First-principles data

crystal  symmetry  theory  calculated band gap [eV]
CuS$_2$F  C222$_1$  HSE  0.00